{"compound": "Au3Ag2", "space_group": "C2/m", "system": "+2.4% biaxial strain in the (001) plane, other dimensions held", "method": "HSE06", "calculated E_g [eV]": 0.00}
{"compound": "Y3Sc2GaN6", "space_group": "P3m1", "system": "on the lattice of Y3Sc2InN6", "method": "revPBE0", "calculated E_g [eV]": 2.01}